an O vacancy in amorphous InGaZnO4 of low density (5.24 g/cm³), 168-atom sample no. 3 by HSE06 (relaxed in HSE06) + transition-state theory with r²SCAN prefactors (remark: a learned potential made the glass; not checked against measurements; corrected for the glass's own relaxation) → activation energy of diffusion for the defect in the +2 charge state, 100–400 °C 1.80 eV, log10 of the pre-exponential factor of the diffusion coefficient in cm²/s, q = +2, from 100 to 400 °C 0.9
O-vacancy defect in an a-Ga-Zn-O film composition of Ga:Zn = 1:1 (atomic), 162-atom sample no. 4 by DD-PBE0 + transition-state theory with r²SCAN prefactors (remark: a learned potential made the glass; not checked against measurements; corrected for the glass's own relaxation) → activation energy of diffusion for the defect in the +2 charge state, 100–400 °C 1.91 eV, log10 of the pre-exponential factor of the diffusion coefficient in cm²/s, q = +2, from 100 to 400 °C -1.5
missing oxygen atom in amorphous In-Ga-Zn oxide with In, Ga and Zn in the atomic ratio 1:2:1, 171-atom sample no. 2 by HSE06 + transition-state theory with r²SCAN prefactors (remark: a learned potential made the glass; not checked against measurements; corrected for the glass's own relaxation) → activation energy of diffusion for the defect in the +2 charge state, 100–400 °C 1.18 eV, log10 of the pre-exponential factor of the diffusion coefficient in cm²/s, q = +2, from 100 to 400 °C -2.8
interstitial H in amorphous In-Ga-O with an In/Ga atomic ratio of 2/1, 180-atom sample no. 5 by HSE06 + transition-state theory with r²SCAN prefactors (remark: a learned potential made the glass; the activation energy is too high, to judge by measurements) → activation energy of diffusion for the defect in the +1 charge state, 100–400 °C 1.18 eV, log10 of the pre-exponential factor of the diffusion coefficient in cm²/s, q = +1, from 100 to 400 °C -1.7
O-vacancy defect in an a-Ga-Zn-O film composition of Ga:Zn = 1:5 (atomic), 150-atom sample no. 3 by HSE06 (relaxed in HSE06) + transition-state theory with r²SCAN prefactors (remark: a learned potential made the glass; not checked against measurements) → activation energy of diffusion for the defect in the +2 charge state, 100–400 °C 1.78 eV, log10 of the pre-exponential factor of the diffusion coefficient in cm²/s, q = +2, from 100 to 400 °C -1.9
O-vacancy defect in an a-In-Zn-O film composition of In:Zn = 1:1 (atomic), 162-atom sample no. 6 by HSE06 (relaxed in HSE06) + transition-state theory with r²SCAN prefactors (remark: a learned potential made the glass; not checked against measurements) → activation energy of diffusion for the defect in the +2 charge state, 100–400 °C 1.22 eV, log10 of the pre-exponential factor of the diffusion coefficient in cm²/s, q = +2, from 100 to 400 °C -2.3
H interstitial in amorphous In-Ga-Zn-O (In:Ga:Zn = 1:3:6), 154-atom sample no. 8 by HSE06 (relaxed in HSE06) + transition-state theory with r²SCAN prefactors (remark: a learned potential made the glass; the activation energy is too high, to judge by measurements) → activation energy of diffusion for the defect in the +1 charge state, 100–400 °C 1.22 eV, log10 of the pre-exponential factor of the diffusion coefficient in cm²/s, q = +1, from 100 to 400 °C -1.0
an O vacancy in amorphous In-Ga-Zn oxide (In:Ga:Zn = 1:1:2), 162-atom sample no. 3 by HSE06 + transition-state theory with r²SCAN prefactors (remark: a learned potential made the glass; not checked against measurements) → activation energy of diffusion for the defect in the +2 charge state, 100–400 °C 1.54 eV, log10 of the pre-exponential factor of the diffusion coefficient in cm²/s, q = +2, from 100 to 400 °C 0.1
amorphous Ga2O3 containing an H_i defect, 180-atom sample no. 6 by DD-PBE0 + transition-state theory with r²SCAN prefactors (remark: a learned potential made the glass; the activation energy is too high, to judge by measurements) → activation energy of diffusion for the defect in the +1 charge state, 100–400 °C 1.66 eV, log10 of the pre-exponential factor of the diffusion coefficient in cm²/s, q = +1, from 100 to 400 °C -1.7
missing oxygen atom in amorphous In-Ga-Zn oxide with In, Ga and Zn in the atomic ratio 4:2:3, mean over samples by HSE06 + transition-state theory with r²SCAN prefactors (remark: a learned potential made the glass; not checked against measurements) → activation energy of diffusion for the defect in the +2 charge state, 100–400 °C 1.40 eV
interstitial H in amorphous Ga-Zn-O with an Ga/Zn atomic ratio of 1/2, 156-atom sample no. 3 by HSE06 + transition-state theory with r²SCAN prefactors (remark: a learned potential made the glass; the activation energy is too high, to judge by measurements) → activation energy of diffusion for the defect in the +1 charge state, 100–400 °C 1.35 eV, log10 of the pre-exponential factor of the diffusion coefficient in cm²/s, q = +1, from 100 to 400 °C -0.6
H interstitial in amorphous In-Ga-Zn-O (In:Ga:Zn = 2:2:1), mean over samples by HSE06 (relaxed in HSE06) + transition-state theory with r²SCAN prefactors (remark: a learned potential made the glass; the activation energy is too high, to judge by measurements) → activation energy of diffusion for the defect in the +1 charge state, 100–400 °C 1.26 eV
interstitial H in amorphous Ga-Zn oxide (Ga:Zn = 2:1), 168-atom sample no. 4 by r²SCAN + transition-state theory (remark: a learned potential made the glass; the activation energy is too high, to judge by measurements) → activation energy of diffusion for the defect in the +1 charge state, 100–400 °C 1.37 eV, log10 of the pre-exponential factor of the diffusion coefficient in cm²/s, q = +1, from 100 to 400 °C -0.5
missing oxygen atom in amorphous In-Ga-Zn oxide with In, Ga and Zn in the atomic ratio 2:1:3, 162-atom sample no. 2 by DD-PBE0 + transition-state theory with r²SCAN prefactors (remark: a learned potential made the glass; not checked against measurements; corrected for the glass's own relaxation) → activation energy of diffusion for the defect in the +2 charge state, 100–400 °C 0.90 eV, log10 of the pre-exponential factor of the diffusion coefficient in cm²/s, q = +2, from 100 to 400 °C -0.5
missing oxygen atom in amorphous In-Ga-Zn oxide with In, Ga and Zn in the atomic ratio 2:1:1, 171-atom sample no. 2 by HSE06 (relaxed in HSE06) + transition-state theory with r²SCAN prefactors (remark: a learned potential made the glass; not checked against measurements; corrected for the glass's own relaxation) → activation energy of diffusion for the defect in the +2 charge state, 100–400 °C 1.02 eV, log10 of the pre-exponential factor of the diffusion coefficient in cm²/s, q = +2, from 100 to 400 °C -2.2
H interstitial in amorphous In-Ga-Zn-O (In:Ga:Zn = 3:1:1), 168-atom sample no. 5 by HISS + transition-state theory with r²SCAN prefactors (remark: a learned potential made the glass; the activation energy is too high, to judge by measurements; the highest saddle's energy is only estimated) → activation energy of diffusion for the defect in the +1 charge state, 100–400 °C 1.32 eV, log10 of the pre-exponential factor of the diffusion coefficient in cm²/s, q = +1, from 100 to 400 °C -0.8
interstitial H in amorphous In-Ga-Zn oxide (In:Ga:Zn = 1:3:2), 168-atom sample no. 5 by HISS + transition-state theory with r²SCAN prefactors (remark: a learned potential made the glass; the activation energy is too high, to judge by measurements; the highest saddle's energy is only estimated) → activation energy of diffusion for the defect in the +1 charge state, 100–400 °C 1.51 eV, log10 of the pre-exponential factor of the diffusion coefficient in cm²/s, q = +1, from 100 to 400 °C -1.2
interstitial H in amorphous In-Zn-O with an In/Zn atomic ratio of 1/3, 153-atom sample no. 1 by HISS + transition-state theory with r²SCAN prefactors (remark: a learned potential made the glass; the activation energy is too high, to judge by measurements) → activation energy of diffusion for the defect in the +1 charge state, 100–400 °C 1.16 eV, log10 of the pre-exponential factor of the diffusion coefficient in cm²/s, q = +1, from 100 to 400 °C -1.4
O-vacancy defect in an a-In-Ga-O film composition of In:Ga = 3:1 (atomic), 180-atom sample no. 7 by r²SCAN + transition-state theory (remark: a learned potential made the glass; not checked against measurements) → activation energy of diffusion for the defect in the +2 charge state, 100–400 °C 1.70 eV, log10 of the pre-exponential factor of the diffusion coefficient in cm²/s, q = +2, from 100 to 400 °C -2.8
interstitial H in amorphous In-Ga-O with an In/Ga atomic ratio of 1/2, 180-atom sample no. 5 by DD-PBE0 + transition-state theory with r²SCAN prefactors (remark: a learned potential made the glass; the activation energy is too high, to judge by measurements) → activation energy of diffusion for the defect in the +1 charge state, 100–400 °C 1.35 eV, log10 of the pre-exponential factor of the diffusion coefficient in cm²/s, q = +1, from 100 to 400 °C -0.6
an O vacancy in amorphous In-Ga-Zn oxide (In:Ga:Zn = 4:1:1), 174-atom sample no. 4 by DD-PBE0 + transition-state theory with r²SCAN prefactors (remark: a learned potential made the glass; not checked against measurements; corrected for the glass's own relaxation) → activation energy of diffusion for the defect in the +2 charge state, 100–400 °C 1.58 eV, log10 of the pre-exponential factor of the diffusion coefficient in cm²/s, q = +2, from 100 to 400 °C 0.0
O-vacancy defect in an a-In-Ga-O film composition of In:Ga = 1:1 (atomic), 180-atom sample no. 6 by HSE06 (relaxed in HSE06) + transition-state theory with r²SCAN prefactors (remark: a learned potential made the glass; not checked against measurements) → activation energy of diffusion for the defect in the +2 charge state, 100–400 °C 1.43 eV, log10 of the pre-exponential factor of the diffusion coefficient in cm²/s, q = +2, from 100 to 400 °C -0.3
interstitial H in amorphous In-Ga-Sn oxide (In:Ga:Sn = 4:1:1), 155-atom sample no. 1 by HSE06 + transition-state theory with r²SCAN prefactors (remark: a learned potential made the glass; the activation energy is too high, to judge by measurements) → activation energy of diffusion for the defect in the +1 charge state, 100–400 °C 1.30 eV, log10 of the pre-exponential factor of the diffusion coefficient in cm²/s, q = +1, from 100 to 400 °C -1.9
missing oxygen atom in amorphous In-Ga-Zn oxide with In, Ga and Zn in the atomic ratio 1:4:1, 174-atom sample no. 6 by DD-PBE0 + transition-state theory with r²SCAN prefactors (remark: a learned potential made the glass; not checked against measurements; the highest saddle's energy is only estimated) → activation energy of diffusion for the defect in the +2 charge state, 100–400 °C 1.73 eV, log10 of the pre-exponential factor of the diffusion coefficient in cm²/s, q = +2, from 100 to 400 °C -1.6